DFT results

With PBEsol, we obtain for monoclinic Sc₅Si₄ (C2/m, #12) an energy of formation of -0.82 eV/atom.

With r²SCAN-L, we obtain for cubic GaCo₆MgC₂ (Fm-3m, #225) (FM ordering) (remark: doubtful: it includes the strain energy of another functional's geometry) an energy of formation of -0.06 eV/atom.

With HSE06, we obtain for tetragonal CaK₂I₄ (I4/mmm, #139) an energy of formation of -1.70 eV/atom.

With r²SCAN+rVV10, we obtain for Sn2HfH8 (C2/m) (remark: doubtful: it includes the strain energy of another functional's geometry) an energy of formation of 0.20 eV/atom.

Calculations on tetragonal ScAgF₄ (P4/mmm, #123) with RPA@r²SCAN yield an energy of formation of -3.07 eV/atom.

With r2SCAN, we obtain for NbWTa2Te8 (Pmm2) (remark: doubtful: it includes the strain energy of another functional's geometry) an energy of formation of -0.34 eV/atom.

Calculations on rhombohedral Pb₇Se₃Te₄ (R-3m, #166) (R-3m site ordering, fraction of unlike pairs = 43%) with PBEsol yield an energy of formation of -0.44 eV/atom.

Calculations on monoclinic Zn₂SrRb₂S₄ (C2/m, #12) with vdW-DF2 yield an energy of formation of -1.58 eV/atom.

With PET-OMat-S (machine-learned potential), we obtain for tetragonal Pt₃SrB (P4mm, #99) an energy of formation of -0.61 eV/atom.

Calculations on tetragonal Au₈Rh (I4/mmm, #139) with r²SCAN+rVV10 (remark: doubtful: it includes the strain energy of another functional's geometry) yield an energy of formation of 0.05 eV/atom.

Calculations on NiAgB2Br8 (P-3m1) with PBEsol yield an energy of formation of -0.33 eV/atom.

Calculations on triclinic In₂GeS₅ (P1, #1) with HSE06 yield an energy of formation of -0.47 eV/atom.